Cr4AlZnS8 (space group F-43m), at 300 K
functional: r²SCAN
median mean free path of heat carriers: 150 nm
median heat-carrier speed: 3.4 km/s
median phonon lifetime (heat-carrying modes): 38 ps

BeCdSe2 (space group Cm), at 600 K
functional: r²SCAN
median mean free path of heat carriers: 48 nm
median heat-carrier speed: 2.1 km/s
median phonon lifetime (heat-carrying modes): 22 ps

MgTeO4 (space group P2/c), at 600 K
functional: r²SCAN
median mean free path of heat carriers: 20 nm
median heat-carrier speed: 3.4 km/s
median phonon lifetime (heat-carrying modes): 5.5 ps

Cr3GaMn2Se8 (space group R-3m), at 600 K
functional: r²SCAN
median mean free path of heat carriers: 51 nm
median heat-carrier speed: 2.4 km/s
median phonon lifetime (heat-carrying modes): 17 ps

Bi4Y2S9 (space group P-3c1), at 300 K
functional: r2SCAN+rVV10
median mean free path of heat carriers: 43 nm
median heat-carrier speed: 1.7 km/s
median phonon lifetime (heat-carrying modes): 22 ps

Sr2P2Se6 (space group P21/c), at 300 K
functional: r2SCAN+rVV10
median mean free path of heat carriers: 29 nm
median heat-carrier speed: 1.8 km/s
median phonon lifetime (heat-carrying modes): 13 ps

CrBr3 (space group R-3), at 300 K
functional: r2SCAN+U+rVV10
median mean free path of heat carriers: 26 nm
median heat-carrier speed: 1.8 km/s
median phonon lifetime (heat-carrying modes): 13 ps

Ba2Y2O5 (space group C2/m), at 600 K
functional: r²SCAN
median mean free path of heat carriers: 18 nm
median heat-carrier speed: 2.8 km/s
median phonon lifetime (heat-carrying modes): 5.7 ps

Am4OBr6 (space group P63mc), at 300 K
functional: r2SCAN+rVV10
median mean free path of heat carriers: 24 nm
median heat-carrier speed: 1.2 km/s
median phonon lifetime (heat-carrying modes): 15 ps

scandium sesquitelluride (space group P-31c), at 300 K
functional: r2SCAN+rVV10
median mean free path of heat carriers: 54 nm
median heat-carrier speed: 2.0 km/s
median phonon lifetime (heat-carrying modes): 26 ps

Bi2Sr2O2Te3 (space group C2/m), at 600 K
functional: r2SCAN+rVV10
median mean free path of heat carriers: 6.5 nm
median heat-carrier speed: 1.5 km/s
median phonon lifetime (heat-carrying modes): 4.5 ps

Ca4As2S (space group I-42d), at 600 K
functional: r²SCAN
median mean free path of heat carriers: 3.6 nm
median heat-carrier speed: 2.4 km/s
median phonon lifetime (heat-carrying modes): 1.4 ps

YAlGeO5 (space group Pbam), at 300 K
functional: r²SCAN
median mean free path of heat carriers: 68 nm
median heat-carrier speed: 4.1 km/s
median phonon lifetime (heat-carrying modes): 12 ps

MgInGaSe4 (space group I-4), at 600 K
functional: r2SCAN+rVV10
median mean free path of heat carriers: 39 nm
median heat-carrier speed: 1.9 km/s
median phonon lifetime (heat-carrying modes): 17 ps

SrMgBiF (space group P4/nmm), at 600 K
functional: r2SCAN+rVV10
median mean free path of heat carriers: 6.9 nm
median heat-carrier speed: 1.8 km/s
median phonon lifetime (heat-carrying modes): 4.9 ps

disodium pentasulfide (space group Pnma), at 300 K
functional: r²SCAN
median mean free path of heat carriers: 9.2 nm
median heat-carrier speed: 2.0 km/s
median phonon lifetime (heat-carrying modes): 4.1 ps

Al2Cs2Sb2O7 (space group P-3m1), at 300 K
functional: r²SCAN
median mean free path of heat carriers: 21 nm
median heat-carrier speed: 2.1 km/s
median phonon lifetime (heat-carrying modes): 11 ps

Hf2Te (space group C2/m), at 300 K
functional: r²SCAN
median mean free path of heat carriers: 37 nm
median heat-carrier speed: 1.7 km/s
median phonon lifetime (heat-carrying modes): 19 ps

NdCrOS2 (space group C2/m), at 300 K
functional: r²SCAN
median mean free path of heat carriers: 47 nm
median heat-carrier speed: 2.8 km/s
median phonon lifetime (heat-carrying modes): 16 ps

MgY2Te4 (space group Fd-3m), at 300 K
functional: r2SCAN+rVV10
median mean free path of heat carriers: 85 nm
median heat-carrier speed: 1.6 km/s
median phonon lifetime (heat-carrying modes): 42 ps

GdCsS2 (space group P63/mmc), at 300 K
functional: r2SCAN+rVV10
median mean free path of heat carriers: 26 nm
median heat-carrier speed: 2.0 km/s
median phonon lifetime (heat-carrying modes): 14 ps

V3O2F5 (space group Immm), at 600 K
functional: r2SCAN+U
median mean free path of heat carriers: 37 nm
median heat-carrier speed: 3.1 km/s
median phonon lifetime (heat-carrying modes): 9.6 ps

KMnPO3F3 (space group P21/c), at 300 K
functional: r2SCAN+U
median mean free path of heat carriers: 7.5 nm
median heat-carrier speed: 2.4 km/s
median phonon lifetime (heat-carrying modes): 2.8 ps

ZnMgO2 (space group P3m1), at 600 K
functional: r²SCAN
median mean free path of heat carriers: 27 nm
median heat-carrier speed: 3.3 km/s
median phonon lifetime (heat-carrying modes): 8.6 ps